{"formula": "amorphous In-Ga oxide (In:Ga = 1:5)", "case": "O atom (bonded to 3 Ga; 3.52 Å from the defect) at interstitial H (charge -1; as a hydroxyl; nearest metals Ga at 2.3 Å, Ga at 2.8 Å, Ga at 2.8 Å, Ga at 2.8 Å and Ga at 3.2 Å)", "xc": "r2SCAN", "remark": "such values missed their lab check; a learned potential made the glass; the structure isn't a minimum in HSE06; metals trap two of the electrons, and in HSE06 such forms are almost never as stable as charge +1", "NQCC C_Q for ¹⁷O [MHz]": 5.58, "electric field gradient asymmetry parameter": 0.52}
{"formula": "transition state of the gas-phase ligand metathesis of TaI5 with BCl3 yielding TaClI4 and BCl2I", "case": "spin multiplicity 1, reaction step 1/2", "xc": "ωB97X-D3(BJ)", "magnitude of ν_imag [1/cm]": 93, "Hirshfeld group charge Q of the atoms originating from the first reactant [e]": 0.02}
{"formula": "product complex (PC) for the ligand exchange CrO2Cl2(g) + AlI3(g) → CrO2ClI(g) + AlClI2(g)", "case": "2S+1 = 1", "xc": "ωB97X-D3(BJ)", "r_Al–Cl (bond formed during the reaction) [Å]": 2.09, "Al-Cl Mayer bond order (bond formed by the reaction)": 1.21}
{"formula": "bare Ru(0001)", "case": "band of the skeletal bend at Si bonded to three F and two Ru (mixed with the symmetric Ru-Si stretch of Si bonded to three F and two Ru; the higher in wavenumber of 2 such; one mode per cell) at the reacting site before the step F* + SiF3* → SiF4 (earlier: SiF4 dissociates at its bond to F), 1.0 nm² cell", "xc": "PBEsol", "remark": "not checked against measurements", "per-cell infrared absorption intensity for light polarized normal to the surface [km/mol]": 33}
{"formula": "vapor-phase ligand metathesis of MoO2(CH3)Cl with Al(CH3)3 giving MoO2(CH3)2 and Al(CH3)2Cl", "xc": "transition-state theory with Eckart tunneling on PW6B95-D3(BJ)//ωB97X-D3(BJ)", "remark": "not checked against measurements; part of the path wasn't followed, so the barrier may be higher; overstated, as the saddle lies below the reactants", "base-10 logarithm of the limiting high-pressure rate constant k∞ in cm³ molecule⁻¹ s⁻¹ at 100 °C": -9.7, "base-10 logarithm of the limiting high-pressure rate constant k∞ in cm³ molecule⁻¹ s⁻¹ at 200 °C": -10.5, "base-10 logarithm of the limiting high-pressure rate constant k∞ in cm³ molecule⁻¹ s⁻¹ at 300 °C": -11.3, "base-10 logarithm of the limiting high-pressure rate constant k∞ in cm³ molecule⁻¹ s⁻¹ at 400 °C": -11.8}
{"formula": "Bi diffusion along the coincidence interface of Rh(111) with Al-terminated α-Al2O3(0001)", "case": "surface cell ratio 3:1, misorientation 30°, ε1 = -2.2% and ε2 = -2.2% in Al2O3", "xc": "PBEsol", "remark": "the same calculation in r2SCAN missed its lab check; an idealized interface; the cell's two interfaces act on each other across the thin layer", "solute segregation energy from the preferred site in bulk rhodium (negative for binding) [eV]": -1.32}
{"formula": "monoclinic zirconia", "sg": "#14", "case": "Ba replacing Zr (Ba_Zr), spin state with total moment 2 μB for defect charge +2 and 1 μB for defect charge +1", "xc": "DD-r²SCAN", "remark": "the same atoms are lower as another defect", "offset ΔQ of the potential energy curve minima for charge states +2 and +1 [amu^½ Å]": 2.87, "maximum displacement of any atom between the q = +2 and q = +1 geometries [Å]": 0.21}
{"formula": "α-cristobalite SiO2(101) with 4.9 single silanols per nm²", "case": "reaction Zn-O-H* + Sn(NMe2)4 → Zn-O-Sn(NMe2)3* + HNMe2 (next cycle's ligand exchange; following O-H* + ZnMe2 → O-ZnMe* + CH4 and then O-ZnMe* + H2O → O-Zn(OH)* + CH4; the grafted Zn is bonded to one O and one OH of the surface), 1.63 nm² cell", "xc": "transition-state theory on RPBE//r²SCAN+rVV10", "remark": "r2SCAN+rVV10 missed its lab check on barriers; the barrier may be largely the molecule's release from another site", "log_10 k(100 °C) for barrier crossing by the adsorbed reactant (k in s⁻¹)": 11.6, "log_10 k(200 °C) for barrier crossing by the adsorbed reactant (k in s⁻¹)": 11.8, "log_10 k(300 °C) for barrier crossing by the adsorbed reactant (k in s⁻¹)": 11.9, "log_10 k(400 °C) for barrier crossing by the adsorbed reactant (k in s⁻¹)": 12.0}
{"formula": "excess Si atom in non-crystalline Ir45Ta55", "case": "largest-void insertion with ionic relaxation, mean of the per-site values", "xc": "PBEsol on r²SCAN geometries", "remark": "the same calculation in r2SCAN missed its lab check; a learned potential made the glass; single hops understate the barrier to diffusion", "lowest single-hop migration barrier [eV]": 1.26}
{"formula": "HfZrO4", "sg": "Pc", "case": "Ga on Hf's site next to Ta on Hf's site, polar orthorhombic phase, Hf and Zr in alternate (001) planes, charge -1, spin 1/2, about C1 symmetry, nucleus: O with 1 Ta at 2.04 Å, 1 Zr at 2.13 Å and 1 Hf at 2.15 Å, 2.04 Å from the atom with the most spin", "xc": "PBEsol on HSE06 geometries", "¹⁷O isotropic hyperfine coupling constant [MHz]": 4.21, "anisotropic part b of the ¹⁷O hyperfine interaction (A∥ = a_iso + 2b) [MHz]": -2.78, "¹⁷O quadrupole coupling constant [MHz]": 2.17, "spin density integrated over the atom's Voronoi cell [electrons]": 0.039}
{"formula": "(2×1)-reconstructed Ge(100) surface with one Ge–OH and one Ge–H per dimer, all Ge–OH on the same side of the row", "case": "intact adsorbed HfCl4, coverage = 0.78/nm2", "xc": "r²SCAN on r²SCAN+rVV10 geometries", "remark": "at best metastable, as a reacted form is lower", "adsorbate-induced VL shift vs. the surface before adsorption [eV]": 1.18}
{"formula": "O(2×1)/W(110) with threefold-hollow adsorption at θ_O = 0.5", "case": "surface W atom (bonded to O and 10 W, and to C of the adsorbate; 1.1 Å below the adsorbate-free surface's top heavy atom) beside reacted HCOOH (split into CH2O (on W) and O (on W)), coverage = 0.88/nm2", "xc": "r²SCAN ΔSCF on r²SCAN+rVV10 geometries", "remark": "its lab check passed, but had no case like this; other products may be lower", "W 4f7/2 core-level binding energy (CLBE, Fermi-level reference, aligned to one measured peak) [eV]": 31.32, "W 4f7/2 binding energy shift relative to the substrate peak [eV]": -0.07, "ΔBE_initial(W 4f7/2) vs. substrate peak [eV]": -0.02, "core-hole screening contribution to the W 4f7/2 BE shift relative to the substrate signal [eV]": -0.05}
{"formula": "excess W atom in non-crystalline LaAlO3", "case": "+2 charge state, Fermi level at the middle of the gap, averaged over supercells using the most stable site in each", "xc": "DD-PBE0 on r²SCAN geometries", "remark": "not checked against measurements; a learned potential made the glass", "solution energy relative to a free tungsten atom [eV]": -5.21}
{"formula": "ordered In0.25Al0.75P", "sg": "#215", "case": "Na replacing In (Na_In), ordered alloy", "xc": "G₀W₀@r²SCAN + r²SCAN relaxation energies", "remark": "the host's gap may be too narrow; not converged with the cell's size; not checked against measurements", "charge-state transition level (2−/−) referenced to the VBM [eV]": 1.15}
{"formula": "pristine Ir(111)", "case": "ordered monolayer of the alcohol C18H38O (R-OH → RO* + ½ H2, R = octadecyl), 3.93 molecules per square nanometre, with 1 in the computational cell", "xc": "r²SCAN+rVV10 on rev-vdW-DF2 geometries", "remark": "not checked against measurements; a thicker slab probably binds a little more strongly", "reaction energy per molecule relative to the uncoated surface and gas-phase molecules (negative = favorable) [eV]": -1.65}
{"formula": "amorphous ternary oxide containing indium and zinc in a mole ratio of 1 to 1", "case": "O atom (bonded to 2 In and 2 Zn; 2.92 Å from the defect) at an O vacancy (charge 0; the missing O was bonded to 3 In and 1 Zn; nearest metals Zn at 1.6 Å, In at 2.0 Å, In at 2.0 Å, In at 2.9 Å and In at 3.1 Å)", "xc": "HSE06 on r²SCAN geometries", "remark": "such values missed their lab check; a learned potential made the glass", "NQCC C_Q for ¹⁷O [MHz]": 5.61}
{"formula": "one P atom on free-standing monolayer h-BN with a single B vacancy whose 3 rim atoms are replaced by O", "xc": "HSE06-D3(BJ) on r²SCAN+rVV10 geometries", "remark": "r2SCAN+rVV10 missed the one such barrier measured; bonds of the sheet break open; the atom probably desorbs more easily than it passes; assumes that the spin changes freely; partly strain, at r2SCAN+rVV10's lattice constant", "energy barrier for passing through the sheet from the landing site [eV]": 2.37}
{"formula": "HfO2:Al (Pca2₁, 12.5% cation-site substitution, 3.12% of O sites vacant for charge balance)", "case": "(001)-oriented film at 0% epitaxial strain, biaxial, one Hf28Al4O62 special quasirandom structure, uniform switching in which polar layers become spacers and vice versa", "xc": "HSE06 on r²SCAN+rVV10 geometries", "remark": "a more distorted form of the stress-free polar phase is lower", "calculated Eg (at the transition state) [eV]": 5.57}
{"formula": "amorphous In-Zn oxide (In:Zn = 5:1)", "case": "O atom (of a hydroxyl; neighbours In at 2.13 Å (which has 6 O), In at 2.29 Å (5 O), In at 2.36 Å (6 O); H at 0.968 Å; 0.97 Å from the defect) at interstitial H (charge +1; as a hydroxyl; nearest metals In at 2.5 Å, In at 2.6 Å, In at 2.7 Å, In at 2.8 Å and In at 3.2 Å), 1 eV broadening, energy scale calibrated to ZnO's measured peak", "xc": "r²SCAN with half a core hole", "remark": "not checked against measurements; a learned potential made the glass", "O K-edge absorption cross section at the 1st of 2 peaks [Mb]": 0.93, "X-ray absorption cross-section σ at the 2nd of 2 O K-edge peaks [Mb]": 1.27}
{"formula": "the aqueous cleavage of the Ga-As bond of Ga(OH)2(H2O)-AsH2 (a cluster model of GaAs) by HCl", "case": "3 further explicit waters, etchant at 1 mol/L, its parts already together, a path on which the metal first binds the new group", "xc": "LC-ωPBE-D3(BJ)/SMD//B3LYP-D4", "remark": "this method missed its lab check; the change with temperature is unreliable; the metal has fewer neighbors than in many solids, so may react far more easily than its film; the metal may hold too few waters; ωB97M-V's barriers on metals are below measured ones", "log10 of the per-bond transition state theory rate in s⁻¹ at 80 °C with 1 M preformed etchant complex": 2.6}
{"formula": "the third transition state in the aqueous cleavage of the Y-O bond of YCl2(H2O)-OY(OH)2(H2O) (a cluster model of Y2O3) by H2O2 (keeping its O-O bond)", "case": "3 further explicit waters, etchant at 1 mol/L, a path on which the metal first binds the new group; at this point: Y-O breaks and H transfer", "xc": "ωB97M-V/SMD//B3LYP-D4", "Y–O(leaving group) Wiberg bond index": 0.17, "IAO charge on the central Y atom [e]": 1.20, "q_IAO(leaving O) [e]": -0.75}
{"formula": "cyclo[CH2CH2CH2CH2CH2CH2CHCH] adsorbed on Al/Cu-terminated η2-CuAl(001) (axes b < c < a)", "xc": "rev-vdW-DF2", "remark": "this method missed its lab check", "surface binding energy of the adsorbate, Eb (negative if bound) [eV]": -1.38, "formation energy relative to CH4(g) and H2(g) [eV]": 5.48}
{"formula": "amorphous oxide with a metal composition of In:Ga:Zn = 5:1:6", "case": "In atom (with a share of the trapped electrons; neighbours O at 2.12, 2.15, 2.16, 2.22 and 2.52 Å; nearest metal Zn at 2.94 Å; 4.73 Å from the defect) at interstitial H (charge -1; as a hydroxyl; nearest metals In at 2.6 Å, In at 2.6 Å, In at 2.6 Å, Ga at 2.7 Å and Zn at 2.9 Å)", "xc": "LAK ΔSCF on r²SCAN geometries", "remark": "not checked against measurements; a learned potential made the glass; it may ionize in a larger cell; metals trap two of the electrons, and in HSE06 such forms are almost never as stable as charge +1; includes a lasting rearrangement of the glass; without the cell's charged background, about 0.2 eV higher per unit of positive charge", "core-electron binding energy shift ΔCEBE of In 3d from the In mean in the defect-free film [eV]": -0.55}
{"formula": "clean α-Al2O3(0001) slab", "case": "C atom (bonded to 3 H and Si; one of 6 alike) of intact adsorbed SiMe3(NHSiMe3), coverage = 0.73/nm2", "xc": "HSE06 ΔSCF on r²SCAN+rVV10 geometries", "remark": "not checked against measurements", "core-level C 1s binding-energy shift (relative to C bonded to 3 H and Si in gaseous SiMe3(NHSiMe3)) [eV]": -0.32}